First-principles data

Task: estimate the LAK on r2SCAN geometries result for an In atom (bonded to 6 O; 3.59 Å from the defect) at an O vacancy (charge +2; the missing O was bonded to 3 Ga; nearest metals Ga at 1.9 Å, Ga at 2.2 Å, Ga at 2.8 Å, Ga at 3.0 Å and Ga at 3.3 Å) in amorphous In-Ga oxide (In:Ga = 1:5) (remark: such values missed their lab check, which had only other elements; a learned potential made the glass; includes a lasting rearrangement of the glass).
Answer: C_Q (e²qQ/h) of ¹¹⁵In -222 MHz

Q: What does r2SCAN give for an In atom (bonded to 6 O at 2.05 to 2.51 Å) in amorphous In-Ga oxide (In:Ga = 1:2) (defect-free, quenched sample 3) (remark: such values missed their lab check, which had only other elements; a learned potential made the glass)?
A: The C_Q (e²qQ/h) of ¹¹⁵In is 343 MHz and the asymmetry parameter η of the electric field gradient tensor is 0.16.

Q: What does HSE06 on r2SCAN geometries give for an In atom (bonded to 6 O; 3.10 Å from the defect) at interstitial H (charge -1; as a hydroxyl; nearest metals Ga at 2.3 Å, Ga at 2.4 Å, In at 2.8 Å, In at 3.0 Å and In at 3.1 Å) in amorphous indium gallium oxide with an atomic In:Ga ratio of 3:1 (remark: such values missed their lab check, which had only other elements; a learned potential made the glass; it may ionize in a larger cell; metals trap two of the electrons, and in HSE06 such forms are almost never as stable as charge +1)?
A: The C_Q (e²qQ/h) of ¹¹⁵In is 99 MHz.

Task: estimate the LAK on r2SCAN geometries result for an In atom (bonded to 6 O; 2.56 Å from the defect) at interstitial H (charge -1; as a hydroxyl; nearest metals Zn at 2.4 Å, In at 2.6 Å, In at 2.6 Å, In at 2.7 Å and In at 2.9 Å) in amorphous indium zinc oxide with an atomic In:Zn ratio of 5:1 (remark: such values missed their lab check, which had only other elements; a learned potential made the glass; metals trap two of the electrons, and in HSE06 such forms are almost never as stable as charge +1; includes a lasting rearrangement of the glass).
Answer: C_Q (e²qQ/h) of ¹¹⁵In 240 MHz

Task: estimate the HSE06 on r2SCAN geometries result for an In atom (bonded to 5 O and 1 H; to 6 O without the defect; 2.02 Å from the defect) at an O vacancy holding two H (charge +2; as one H on metal and a hydroxyl; the missing O was bonded to 2 In and 2 Zn; nearest metals Zn at 1.9 Å, In at 2.2 Å, In at 2.5 Å, Zn at 2.6 Å and Ga at 3.3 Å) in amorphous phase of In-Ga-Zn-O with 1:1:2 cation stoichiometry (remark: such values missed their lab check, which had only other elements; a learned potential made the glass).
Answer: C_Q (e²qQ/h) of ¹¹⁵In 238 MHz

Task: estimate the r2SCAN result for an In atom (bonded to 6 O at 2.12 to 2.27 Å) in amorphous phase of In-Ga-Zn-O with 10:1:1 cation stoichiometry (non-defective cell, melt-quench realization 6) (remark: such values missed their lab check, which had only other elements; a learned potential made the glass).
Answer: C_Q (e²qQ/h) of ¹¹⁵In 184 MHz and asymmetry parameter η of the electric field gradient tensor 0.64

Q: What does HSE06 on r2SCAN geometries give for an In atom (bonded to 5 O; 3.93 Å from the defect) at an O vacancy with one H 4.0 Å away (charge -1; as H on metal; the missing O was bonded to 4 In; the metals nearest to the vacant site are In at 1.7 Å, In at 1.9 Å, In at 2.0 Å, Zn at 3.7 Å and Ga at 3.8 Å) in amorphous phase of In-Ga-Zn-O with 4:1:1 cation stoichiometry (remark: such values missed their lab check, which had only other elements; a learned potential made the glass; metals trap two of the electrons, and in HSE06 such forms are almost never as stable as charge +1)?
A: The C_Q (e²qQ/h) of ¹¹⁵In is 270 MHz.

Task: estimate the LAK on r2SCAN geometries result for an In atom (bonded to 4 O; 3.76 Å from the defect) at an O vacancy (charge +2; the missing O was bonded to 3 In; nearest metals In at 2.1 Å, In at 2.2 Å, In at 2.5 Å, In at 3.4 Å and In at 3.8 Å) in In2O3 (amorphous) (remark: such values missed their lab check, which had only other elements; a learned potential made the glass).
Answer: C_Q (e²qQ/h) of ¹¹⁵In -108 MHz